First-principles data

We ran LAK on r2SCAN geometries on a Zn atom (bonded to 4 O; 3.88 Å from the defect) at an O vacancy (charge 0; the missing O was bonded to 3 In and 1 Ga; nearest metals Ga at 1.6 Å, In at 1.9 Å, In at 2.4 Å, In at 2.4 Å and Ga at 3.5 Å) in amorphous In-Ga-Zn-O (In:Ga:Zn = 2:1:2) (remark: such values missed their lab check; a learned potential made the glass) and found that its quadrupole coupling C_Q of ⁶⁷Zn is 18.7 MHz.
We ran DFT-r2SCAN on Co substituting for Si at the Σ11 (113)[1-10] symmetric tilt grain boundary in fluorite CoSi2 (one antisite atom per 0.94 nm²) (remark: not checked against measurements) and found that its segregation energy from a substitutional site in bulk CoSi2 (negative if bound) (most stable site) is -0.90 eV.
We ran DFT-r2SCAN on an In atom (with a share of the trapped electrons; neighbours O at 2.14, 2.21, 2.22 and 2.56 Å; nearest metal Ga at 2.65 Å; 1.84 Å from the defect) at an O vacancy (charge 0; the missing O was bonded to 2 In and 1 Ga; nearest metals Ga at 1.8 Å, In at 1.8 Å, In at 2.7 Å, Ga at 2.9 Å and Zn at 3.3 Å) in low-density a-InGaZnO4 (ρ = 5.53 g/cm³) (remark: a learned potential made the glass) and found that its gain of s electrons in the atom's sphere (relative to the same atom without the defect) is 0.13.
We ran r2SCAN-D4//ωB97X-D3(BJ) on the gas-phase dissociative ionization e⁻ + dmp → (CH3)2NCH2CHCH2⁺ + H + 2 e⁻ (parent molecule: 3-dimethylaminopropyl radical) (remark: not checked against measurements) and found that its thermochemical threshold energy at 0 K is 8.98 eV.
We ran r2SCAN+rVV10 on cation-anion co-doped m-HfO2 (P21/c), Y on 6.25% of cation sites, F on 3.12% of anion sites (fully relaxed, single Hf30Y2O62F2 SQS) (remark: not checked against measurements) and found that its mean optical permittivity is 4.48.
When perovskite SrTiO3 (stress-free, space group I4/mcm, pseudocubic axes a ≤ b ≤ c) is calculated with DFT (LDA) (remark: the same calculation in PBEsol on the r2SCAN+rVV10 structure missed its lab check), the optical permittivity along a is 6.33, the optical permittivity along b is 6.33 and the optical permittivity along c is 6.37.
We ran HSE06 ΔSCF on r2SCAN+rVV10 geometries on a C atom (bonded to 3 H and Al) of intact adsorbed AlMe2Cl on clean (0001) surface of β-Si3N4 (adsorbed at an areal density of 0.67/nm²) (remark: not checked against measurements; the surface is metastable, as it has a lower form; at best metastable, as a reacted form is lower) and found that its core-level C 1s binding-energy shift (relative to C bonded to 3 H and Al in gaseous AlMe2Cl) is 0.25 eV.
When Co lattice-matched in-plane to an Pt(100) substrate (2 ML) is calculated with r2SCAN+rVV10 (remark: the program warned about an electronic state), the work function is 4.05 eV, the shortest distance from the first layer to substrate Pt is 2.63 Å, the Bader charge per atom of the first layer is 0.24 e, the magnitude of the top layer's Hirshfeld spin moment per atom is 2.10 μB and the top layer's d-band centre relative to the Fermi level is -1.87 eV.
When amorphous In-Ga oxide (In:Ga = 1:1) (defect-free, quenched sample 2) is calculated with r2SCAN ΔSCF (remark: such values missed their lab check; a learned potential made the glass), the change in the mean binding-energy difference O 1s less In 3d (relative to crystalline In2O3) is 0.06 eV and the change in the mean binding-energy difference O 1s less Ga 2p (relative to crystalline β-Ga2O3) is -0.36 eV.
We ran HSE06 on r2SCAN geometries on an O atom (bonded to 1 Ga and 2 Zn; 3.12 Å from the defect) at an O vacancy holding one H (charge +1; as H on metal; the missing O was bonded to 1 In, 1 Ga and 2 Zn; nearest metals Zn at 1.6 Å, In at 2.0 Å, Ga at 2.5 Å, Zn at 3.1 Å and Zn at 3.3 Å) in amorphous In-Ga-Zn oxide (In:Ga:Zn = 1:1:2) (remark: such values missed their lab check; a learned potential made the glass; includes a lasting rearrangement of the glass) and found that its quadrupole coupling C_Q of ¹⁷O is 6.15 MHz.
When InGaZnO4 (R3m) doped with silicon to 7.7×10²⁰ atoms/cm³ (6.25% of the indium sites) (Ga and Zn on separate crystal planes, periodically arranged neutral dopants, cell fixed to the undoped r2SCAN one, spin-orbit interaction omitted) is calculated with DFT-r2SCAN (remark: not checked against measurements), the number of free electrons per dopant is 1.
When the Σ5 (310)[001] symmetric tilt grain boundary in bcc Fe is calculated with DFT-r2SCAN (remark: not checked against measurements; r2SCAN probably overstates its magnetism), the work of separation is 3.50 J/m².
We ran B2GP-PLYP-D3(BJ)//ωB97X-D3(BJ) on the gas-phase dissociation Ni(dmap) → Ni + dmap (dmap: 1-dimethylamino-2-propoxo) (remark: not checked against measurements; the double hybrid and the other functionals disagree; spin-contaminated; an electronic state is unsure) and found that its bond dissociation energy at 0 K is 2.79 eV.
We ran B3LYP-D4/C-PCM on the first transition state in the aqueous cleavage of the Si-O bond of Si(CH3)2F-OSiH3 (a cluster model of a low-k organosilicate) by HF2⁻ (3 further explicit waters, etchant at 1 mol/L, associative path; at this point: Si-F forms) and found that its Si-O distance (bond to the leaving group) is 1.657 Å, its magnitude of the imaginary frequency is 48 cm-1, its Si-F distance (forming bond) is 2.361 Å and its angle between the forming bond and the bond to the leaving group is 79 degrees.
We ran DFT-PBEsol on the band of the Si-H stretch of SiH bonded to three Si (one mode per cell) at the reacting site after the step PH3(g) → PH2* + H* (at the two atoms of one dimer (bare Si and bare Si)) on bare Si(001) slab with the (2×1) reconstruction (A_cell = 2.4 nm²) (remark: the product may have lower forms) and found that its mean length of the stretching bonds is 1.506 Å.
When wurtzite AlN with Be on 4.17% of the cation sites and Sn on 4.17% of the cation sites (stress-free, one quasi-random Al44Be2Sn2N48 cell) is calculated with DFT (LDA) (remark: the same calculation in r2SCAN+rVV10 missed its lab check), the optical permittivity perpendicular to c is 4.59 and the optical permittivity along c is 4.83.
When bond scission in a free Mg(OAc)2 molecule to form Mg(OAc) and OAc is calculated with B2GP-PLYP-D3(BJ)//ωB97X-D3(BJ) (remark: not checked against measurements), the bond dissociation energy at 0 K is 5.53 eV.
When an oxygen-site vacancy next to a magnesium-on-gallium substitution in beta-Ga2O3 (C2/m) (charge 0, spin 1/2, on the O site with 3 Ga at a mean 1.91 Å and the Ga site with 6 O at a mean 2.00 Å, about C1 symmetry, nucleus: O with 3 Ga at 1.88 to 2.04 Å and 1 Mg at 2.11 Å, 4.26 Å from the atom with the most spin) is calculated with DFT-HSE06 (remark: this charge is never the stable one), the principal ¹⁷O hyperfine value (smallest in size) is -13.7 MHz, the principal ¹⁷O hyperfine value (middle in size) is -13.8 MHz, the principal ¹⁷O hyperfine value (largest in size) is -18.5 MHz and the core-polarization part of the isotropic ¹⁷O hyperfine coupling is 0.88 MHz.
We ran r2SCAN+rVV10 on an F atom (bonded to Mo; 4.3 Å above the adsorbate-free surface's top heavy atom; one of 2 alike) of intact adsorbed MoF6 on bare NiSi(010), in the setting Pnma, whose b is the shortest axis (coverage 0.89 per nm²) (remark: the thin slab distorts; the surface is metastable, as it has a lower form; partly dissociated, with a bond stretched by over 18%; at best metastable, as a reacted form is lower) and found that its bond length F-Mo is 1.86 Å.
When the reaction GeFCl(g) → GeF(g) + Cl(g) is calculated with PBE0-D3(BJ)//ωB97X-D3(BJ) (remark: not checked against measurements), the bond dissociation energy at 0 K is 4.22 eV.
We ran r2SCAN+rVV10 on Ge-substituted Hf0.5Zr0.5O2 (monoclinic, P21/c) with a Ge cation fraction of 6.25% (coherent with the (111) plane of the polar phase at -2% biaxial strain, in its own most stable orientation, one SQS supercell (Hf15Zr15Ge2O64)) (remark: the monoclinic phase is strongly distorted) and found that its mean Bader charge of Ge is 2.53 e, its mean Bader charge of Hf is 2.72 e, its mean Bader charge of Zr is 2.69 e and its mean Bader charge of O is -1.35 e.
We ran RPBE on substitutional beryllium in W (remark: the same calculation in PBEsol missed its lab check) and found that its relaxation volume is -4.7 Å³, its slope of the formation energy with tensile biaxial strain in the (110) plane is 102 meV/% and its slope of the formation energy with tensile strain under uniaxial stress along [100] is 39 meV/%.
We ran rev-vdW-DF2 on MoI on O/Mo(110) at an O precoverage of 8.0 atoms/nm² (lateral cell area: 1.12 nm²) (remark: the layer rearranges into a higher form than its reference, and a lower one may exist) and found that its net Bader charge on the adsorbate is 0.22 e, its work function change on adsorption is -0.31 eV and its highest harmonic wavenumber of the adsorbate is 253 cm-1.
We ran transition-state theory on rev-vdW-DF2//r2SCAN+rVV10 on tris(dimethylamino)(methyl)silane adsorbed on pristine (100) surface of TiN (at a gas pressure of 10 Pa, in a 1.16 nm² simulation cell) (remark: not checked against measurements) and found that its log10 of the equilibrium fractional coverage by the intact molecule, ignoring reactions (250 °C) is -8.6.